r²SCAN+U+rVV10 predicts that Cl3 Mg1 Se1 Ti1 (space group P-3m1) has a density ρ of 3.17 g/cm3 and an E$_{compound}$ − E$_{competing}$ phases of 12 meV atom⁻¹.
PBE gives Pt1 Re3 Ti4 (space group Im-3m) a mean atomic volume of 15.2 Å³ per atom.